First-principles data

compound	space group	case	functional	result
Lu3SbSe2	P-3m1	-	r²SCAN+rVV10	ΔHf -1.60 eV atom⁻¹
BaPt2In2	I4/mmm	-	r²SCAN+rVV10	ΔHf -0.77 eV atom⁻¹
Ba4In2Te2Se5	P4/mbm	Cu on In's site	the study of a defect (r²SCAN+rVV10, against HSE06's band edges)	mid-gap defect formation energy in the most favourable chemical-potential limit 0.40 eV
tantalum telluride (Ta₃Te₂)	#139	-	r²SCAN+rVV10	ΔHf -0.29 eV atom⁻¹